At the r²SCAN on HSE06 geometries level, lithium in an interstitial position paired with carbon substituting for oxygen in β-gallium(III) oxide in C2/m, #12 (charge 0, spin 1/2, on the O site with 4 Ga at a mean 2.01 Å, about C1 symmetry, nucleus: Ga with 5 O at 1.95 to 2.17 Å and 1 C at 2.05 Å, 2.05 Å from the atom with the most spin) (remark: this charge is never the stable one; the isotropic part lacks core polarization; in a test radical the isotropic part was over 25% off the all-electron value) shows an isotropic hyperfine parameter a(⁶⁹Ga) of 60.7 MHz and a dipolar hyperfine coupling T(⁶⁹Ga) (A∥ = A_iso + 2T) of 10.5 MHz.
According to HSE06, zinc substituting for gallium paired with scandium substituting for gallium in wurtzite gallium nitride in P63mc, #186 (charge 0, spin 1/2, about Cs symmetry, nucleus: Ga with 4 N at 1.94 to 1.95 Å, 4.43 Å from the atom with the most spin, mean of 2 alike) (remark: the isotropic part lacks core polarization) has an isotropic hyperfine parameter a(⁶⁹Ga) of -11.3 MHz and a dipolar hyperfine coupling T(⁶⁹Ga) (A∥ = A_iso + 2T) of 0.81 MHz.
According to DD-PBE0 on HSE06 geometries, S on P's site next to a vacancy of Ga in zinc-blende GaP in F-43m (charge 0, spin 1, about C3v symmetry, nucleus: Ga with 4 P at 2.36 to 2.37 Å, 4.63 Å from the atom with the most spin, mean of 3 alike) (remark: the isotropic part lacks core polarization) has an isotropic hyperfine parameter a(⁶⁹Ga) of -4.88 MHz and a dipolar hyperfine coupling T(⁶⁹Ga) (A∥ = A_iso + 2T) of -0.13 MHz.
According to HSE06, a gallium vacancy paired with silicon substituting for gallium in cubic gallium arsenide (charge -1, spin 1/2, about C1 symmetry, nucleus: Ga with 4 As at 2.46 to 2.49 Å, 5.87 Å from the atom with the most spin) (remark: the isotropic part lacks core polarization) has an isotropic hyperfine parameter a(⁶⁹Ga) of 43.2 MHz and a dipolar hyperfine coupling T(⁶⁹Ga) (A∥ = A_iso + 2T) of 8.36 MHz.